Formula; Space group; Functional; Calculated bandgap energy [eV]
Re9CN2; P-62m; vdW-DF3-opt2; 0.00